Simulation summary

Formula & Symmetry & Theory & Bulk modulus B [GPa] \\
\hline
W15Mo16Fe & F-43m & PBEsol & 295 \\
FeTiTe & F-43m & r²SCAN+rVV10 & 162 \\
KMgAsO4 & R-3 & r2SCAN & 65 \\
CuC3H2O4·H2O & Pmn2_1 & r²SCAN+U+rVV10 & 19 \\
BiSc3Te2 & Immm & PBEsol & 68 \\
Ti4MnSb2 & I4/mcm & r2SCAN & 84 \\
Nb8FeRh23 & P4/mmm & r2SCAN & 267 \\
luzonite-type In3GaAs4 & P-43m & r²SCAN+rVV10 & 63 \\